{"formula": "a-Ti0.8Y0.2O1.9/1L-WSe2 stack", "xc": "r²SCAN", "remark": "a learned potential made the glass; this method failed its lab check", "insulator density [g/cm3]": 3.843, "insulator's high-frequency relative permittivity ε∞": 4.634}
{"formula": "IrCo5", "sg": "C2/m", "case": "193Ir Mössbauer effect", "xc": "r²SCAN", "quadrupole splitting ΔEQ of Ir [mm/s]": 0.73, "Vzz at the Ir nucleus [×10²¹ V/m²]": 4.25, "(Vxx − Vyy)/Vzz at the Ir site": 0.83}
{"formula": "MgP2", "sg": "Cmce", "xc": "HSE06 with spin–orbit coupling", "intrinsic conductivity normalised by the relaxation time τ at 600 K [×10¹⁸ per Ω m s]": 9.9e-06}
{"formula": "monoclinic ZrO2", "case": "Sr–N defect pair (Sr_Zr–N_O)", "xc": "HSE06", "remark": "shallow levels aren't counted", "lowest stable net charge [e]": -3}
{"formula": "zinc-blende CdS", "case": "Ti in an interstitial position", "xc": "r2SCAN with HSE06 band edges", "remark": "further charges may be stable", "transition level ε(+3/+2) measured from the VBM [eV]": 1.20, "transition level ε(+3/+2) measured down from the CBM [eV]": 0.91}
{"formula": "tetragonal AlGaAs2(100) [zincblende (110)]/monoclinic Bi2In4S9(001) heterostructure", "xc": "r2SCAN+rVV10 with HSE06 band edges", "remark": "this method missed its lab check", "ΔEc (AlGaAs2 relative to Bi2In4S9) [eV]": 0.69}
{"formula": "NbLi2O3", "sg": "P-1", "xc": "r²SCAN", "elastic constant C24 [GPa]": 22.7, "elastic constant C25 [GPa]": -8.0, "elastic constant C26 [GPa]": 32.4, "elastic constant C34 [GPa]": 44.6, "elastic constant C35 [GPa]": -11.6, "elastic constant C36 [GPa]": 19.9}
{"formula": "Zn2Sn2Sb3As", "sg": "C2", "xc": "r2SCAN+rVV10", "√⟨u²⟩ per Cartesian component for Zn at 0 K [Å]": 0.050, "√⟨u²⟩ per Cartesian component for Sn at 0 K [Å]": 0.040, "√⟨u²⟩ per Cartesian component for Sb at 0 K [Å]": 0.040, "√⟨u²⟩ per Cartesian component for As at 0 K [Å]": 0.043}
{"formula": "VSnInF6", "sg": "P1", "xc": "r2SCAN with spin–orbit coupling", "V orbital moment for magnetization along [0.19 −0.03 1] [μB]": -0.040, "V orbital moment for magnetization along [1 −0.64 −0.44] [μB]": -0.038}
{"formula": "SnAuNb4B2", "sg": "P-6m2", "xc": "r²SCAN", "Vzz at the Au nucleus [×10²¹ V/m²]": -35.1, "(Vxx − Vyy)/Vzz at the Au site": 0.00, "Au quadrupolar coupling constant CQ (absolute value) [MHz]": 464, "position of the highest-frequency peak in the gold NQR spectrum [MHz]": 232}
{"formula": "ZrOTe", "sg": "P4/nmm", "xc": "r2SCAN with spin–orbit coupling", "remark": "The undoped crystal's own electrons and holes change the coefficient by 10 μV/K or more up to 10¹⁸ per cm³ at 600 K and up to 10¹⁹ at 900 K, and the second set's often at heavier doping and lower temperature too. Those values hang on the gap, and on giving electrons and holes the same relaxation time. r2SCAN usually makes a gap too narrow. HSE06 gives these bands a gap of 1.04 eV", "intrinsic conductivity normalised by the relaxation time τ at room temperature [×10¹⁸ per Ω m s]": 1.8e-05}
{"formula": "IrSrO3", "sg": "R-3c", "xc": "r²SCAN", "absolute local spin moment on Ir including SOC [μB]": 0.26}
{"formula": "VMgAgO4", "sg": "Pnma", "case": "vanadium-site Si, chemical potential limit: equilibrium with host decomposition phases", "xc": "r2SCAN with HSE06 band edges", "remark": "further charges may be stable", "energy of formation for net charge 0 with the electron chemical potential at the VBM [eV]": 1.25, "energy of formation for net charge -1 with the electron chemical potential at the VBM [eV]": 2.30}
{"formula": "Gd2CF2", "sg": "P-3m1", "xc": "r2SCAN with spin–orbit coupling", "MAE/V [MJ/m³]": 0.45, "magnetic anisotropy energy (MAE) [meV per magnetic atom]": 0.11}
{"formula": "a-SiN1.333", "case": "vacancy on the N site, average over sites", "xc": "HSE06", "remark": "this method failed its lab check in oxides; a learned potential made the glass", "transition level ε(+1/0) measured from the VBM [eV]": 2.41, "transition level ε(+1/0) measured down from the CBM [eV]": 1.80, "transition level ε(0/-1) measured from the VBM [eV]": 2.58, "transition level ε(0/-1) measured down from the CBM [eV]": 1.63, "transition level ε(+1/-1) measured from the VBM [eV]": 2.50, "transition level ε(+1/-1) measured down from the CBM [eV]": 1.71}
{"formula": "AlCo2Dy2", "sg": "Immm", "xc": "r²SCAN", "Curie–Weiss temperature excluding 4f moments [K]": 424}